With PBE, we obtain for indium orthoniobate (space group I4₁md, #109) (at 15 GPa) (remark: doubtful: it includes the strain energy of another functional's geometry) a ΔH relative to Cmmm of 20.60 meV/atom.

Calculations on NbW (space group P2₁/m, #11) (at 12 GPa) with PET-MAD-S 1.6 (machine-learned potential) yield a ΔH relative to Cmmm of 7.550 meV/atom.